According to HSE06, WRu2Cu (space group P4/mmm, no. 123) (cell parameters taken from WPt2Cu) (remark: doubtful) has a mean carrier speed at the Fermi energy of 4.349 10⁵ m/s. At the HSE06 level, La2GaSn (space group Amm2) (on the lattice of Sr2GaSn) shows a density of states within about 0.2 eV of the Fermi energy of 0.817 states/eV per atom and a mean carrier speed at the Fermi energy of 2.962 10⁵ m/s. At the rVV10 level, In3GaTe2SeS (space group Cm, no. 8) (+2.25% [001]/[010] shear strain) shows a lowest optical-branch frequency at the BZ center (negative for an imaginary mode) of 35.91 cm⁻¹. According to r²SCAN, Cu2SiS2Te (space group Imm2, no. 44) (12 GPa) has a unit cell dimension a of 3.745 Å, a unit-cell parameter b of 10.80 Å, a c lattice constant of 5.296 Å, a density ρ of 5.378 g/cm3, an avg. NN distance rNN of 2.185 Å and a d_min(S–first shell) of 2.079 Å. According to GFN1-xTB (tight binding), Ga4PAs2Sb (space group I-4, no. 82) (ε_[110] = -1%, uniaxial) has a lowest optical-branch frequency at the BZ center (negative for an imaginary mode) of 54.55 cm⁻¹. At the DD-PBE0+SOC level, Sr2AsI (space group R-3m, no. 166) (ε_[1-100] = +3%, uniaxial) shows a theoretical energy band gap of 2.49 eV. At the r²SCAN level, MgNiCuZn (space group F-43m, no. 216) (7.5 GPa) shows a cell volume per atom of 12.2 Å³ per atom. At the B3LYP level, InGaPAs (space group Pm) shows a theoretical energy band gap of 1.30 eV. According to GW (G₀W₀@r2SCAN), Cd3SbCl3 (space group Pm, no. 6) has a theoretical energy band gap of 1.73 eV. At the r²SCAN level, InCu2Sn4 (space group R-3m, no. 166) (-1% equibiaxial strain in (11-20)) shows a lowest optical-branch frequency at the BZ center (negative for an imaginary mode) of 53.88 cm⁻¹. According to r2SCAN+D3(BJ), Bi2Se2IBr (space group Pm, no. 6) (ε_[001] = +2.4%, uniaxial) has a cell volume per atom of 34.2 Å³ per atom. According to HSE06, W2MoGeC4 (space group P3m1, no. 156) (cell parameters taken from W2MoSiC4) has a density of states within about 0.2 eV of the Fermi energy of 0.323 states/eV per atom. According to HSE06, SiGeO4 (space group P1) (at 6 GPa) has a theoretical energy band gap of 6.62 eV. At the HSE06 level, In3BPSb3 (space group R3m, no. 160) (cell parameters taken from In3BAsSb3) shows a density of states within about 0.2 eV of the Fermi energy of 0.043 states/eV per atom. At the optPBE-vdW level, ZrPt2Ni (space group P4/mmm, no. 123) shows a lowest optical-branch frequency at the BZ center (negative for an imaginary mode) of 92.54 cm⁻¹. According to SevenNet-0 (machine-learned potential), K2NaZnF6 (space group Fm-3m, no. 225) has a lowest optical-branch frequency at the BZ center (negative for an imaginary mode) of -58.76 cm⁻¹. According to GAM, Ga4SiGeS2 (space group I-4, no. 82) has a me* of 0.08 mₑ. At the PBE0 level, InGaS2 (space group R3m, no. 160) (-3% (0001) biaxial strain, out-of-plane dimension fixed) shows a theoretical energy band gap of 3.06 eV. At the HSE06 level, Cd2MnSe3 (space group P6_3mc, no. 186) (cell parameters taken from Cd2MnS3) shows a magnetization M of 0.83 Bohr magnetons per atom. According to HSE06, Ti3TaN (space group Pm-3m, no. 221) has a polycrystalline Poisson's ratio ν (Hill average) of 0.273, a longitudinal wave velocity of the polycrystalline aggregate of 6.523 km/s, a vt (polycrystal) of 3.644 km/s and a θD from elastic constants of 497.2 K. At the r²SCAN level, PbZn4S2Se3 (space group R3m) shows a cell volume per atom of 24.1 Å³ per atom. At the PBEsol level, Ca2MgPAs (space group Cmc21) (remark: without LO-TO splitting) shows a highest phonon wavenumber at q = 0 (without LO–TO splitting) of 351 cm⁻¹. At the DSH level, Al2BP2As (space group I-4m2, no. 119) (-2.4% equibiaxial strain in (001)) shows a theoretical min. direct gap of 1.676 eV. According to HSE03, AgLa (space group Pm-3m, no. 221) has a density of states within about 0.2 eV of the Fermi energy of 0.767 states/eV per atom and a mean carrier speed at the Fermi energy of 5.835 10⁵ m/s.